First-principles data

- SiGe (Ama2), -1% uniaxial strain along [010]: GGA-PBEsol cell length a 3.943 Å, b 10.99 Å, c-axis length 7.883 Å, density ρ 3.916 g/cm^3, mean nearest-neighbour distance 2.378 Å, smallest first-neighbour distance of silicon 2.363 Å
- EuHfO2S (P4/mmm), on the lattice of EuTiO2S: GGA-PBEsol mean nearest-neighbour distance 2.206 Å, avg. NN distance at the Hf site (4 neighbors) 1.956 Å